DFT results

formula  space group  case  theory  remark  equilibrium activation energy for diffusion by the vacancy mechanism, relative to its most stable site [eV]
hexagonal zirconium  P6_3/mmc  Sc in solid solution  RPBE on r2SCAN geometries  the same calculation in r2SCAN missed its lab check on differences between solutes  2.73
cubic tungsten  Pm-3n  Rh in solid solution  optB86b-vdW on r2SCAN geometries  the same calculation in r2SCAN missed its lab check on differences between solutes  6.48
Ru  P63/mmc  dissolved Ca  RPBE on r2SCAN geometries  the same calculation in r2SCAN missed its lab check on differences between solutes  3.94